Q: What does r2SCAN on r2SCAN+rVV10 geometries give for a surface Ni atom (bonded to 6 Al and 4 Ni, and to Hf of the adsorbate; 0.1 Å below the adsorbate-free surface's top heavy atom) beside intact adsorbed Hf(NMe2)4 on clean NiAl(110) slab (areal coverage of 1.08 per square nanometer)?
A: The Bader charge on Ni in the ground state is -2.04 e and the atoms-in-molecules (AIM) charge on Ni with the core vacancy present and its charge counted is -1.28 e.

Q: What does r2SCAN on r2SCAN+rVV10 geometries give for a surface Ni atom (bonded to 5 Si, and to I of the adsorbate; level with the adsorbate-free surface's top heavy atom) beside reacted SiH2I2 (split into SiH2 (on Ni and Si), I (on Ni) and I (on Si)) on bare (010) surface of NiSi (space group Pnma, b < a and b < c) (areal coverage of 0.89 per square nanometer) (remark: the thin slab distorts; the surface is metastable, as it has a lower form; other products may be lower)?
A: The Bader charge on Ni in the ground state is -0.17 e and the atoms-in-molecules (AIM) charge on Ni with the core vacancy present and its charge counted is 0.15 e.